* BiCuSe2 in R-3m: derived from a calculation of effective masses (r2SCAN on HSE06's structure, without spin-orbit coupling) complexity factor Nv*K* for electrons 4.6